r2SCAN predicts that PrMg2Ni9 [R-3m, rhombohedral] has a D(EF) of 0.68 per eV per atom.

r2SCAN predicts that Ca2YGa4 [Immm, orthorhombic] has a D(EF) of 0.41 per eV per atom.

r2SCAN gives Ni2IrPt [R-3m] a D(EF) of 0.77 per eV per atom.

r2SCAN+rVV10 gives In3Sn2GeTe6 [C2/m, monoclinic] a D(EF) of 0.40 per eV per atom.

r2SCAN gives Fe6Si5 [C2/m, monoclinic] a D(EF) of 0.47 per eV per atom.

r2SCAN predicts that Mo2C [R-3m, rhombohedral] has a D(EF) of 0.49 per eV per atom.

r2SCAN predicts that Mg2Ag3Zn2 [C2/m] has a D(EF) of 0.25 per eV per atom.

r2SCAN gives TaPd5P [P4/mmm, tetragonal] a D(EF) of 0.59 per eV per atom.

r2SCAN predicts that AcOsAl4Si2 [P4/mmm, tetragonal] has a D(EF) of 0.35 per eV per atom.

r2SCAN gives SrMg3In2 [C2/m] a D(EF) of 0.37 per eV per atom.

r2SCAN predicts that Mg5Ag [R32] has a D(EF) of 0.26 per eV per atom.

r2SCAN gives Sr2PdCu3Sn4 [P-4m2, tetragonal] a D(EF) of 0.42 per eV per atom.